First-principles data

[harmonic transition-state theory on RPBE//rev-vdW-DF2] loss of one O atom from adsorbed OBO to the Mo(110) surface, leaving BO* and O*: log₁₀ of the forward rate constant kf (s⁻¹) at 200 °C = 6.3, log₁₀ of the forward rate constant kf (s⁻¹) at 300 °C = 7.5, log₁₀ of the forward rate constant kf (s⁻¹) at 400 °C = 8.3, log10 of the reverse rate coefficient in s⁻¹ per surface site at 300 °C, for unit coverages of the reacting species = 2.7
[harmonic transition-state theory on optB88-vdW//rev-vdW-DF2] H elimination from adsorbed cyclo[CH(CH2CH3)CH2CH2CH2CH2] to adsorbed cyclo[C(CH2CH3)CH2CH2CH2CH2] plus adsorbed H on the Si-terminated CoSi2(111) surface (remark: the same calculation in rev-vdW-DF2 missed its lab check on barriers): log₁₀ of the forward rate constant kf (s⁻¹) at 200 °C = -0.5, log₁₀ of the forward rate constant kf (s⁻¹) at 300 °C = 1.8, log₁₀ of the forward rate constant kf (s⁻¹) at 400 °C = 3.3, log10 of the reverse rate coefficient in s⁻¹ per surface site at 300 °C, for unit coverages of the reacting species = 3.6, reactive sticking coefficient at 300 °C (log10) = -9.5